Calculated properties

Sc5GaTe4 (I4/m, no. 87), at 0.5 GPa
functional: r2SCAN
average DOS within approximately ±0.2 eV of the Fermi level: 0.486 states/eV per atom

Rb2CaMgSb2 (Ima2, no. 46)
functional: PET-MAD-S 1.6 (machine-learned potential)
ΔEf: -0.9 eV atom⁻¹